N replacing O near the interface of an amorphous Al2O3 layer on amorphous InGa3Zn2O8 (interface 1, depth 1.8 Å into a-Al2O3, CN(Al) = 2, CN(Ga) = 1) was studied in r2SCAN (remark: one site in one model; shallow levels aren't counted; includes a wider rearrangement of the stack; a more oxidized form may be more stable), where its most stable defect charge state with the Fermi energy at the amorphous InGa3Zn2O8 valence-band edge equals 3 e and its stable charge state at the CBM of amorphous InGa3Zn2O8 equals -1 e.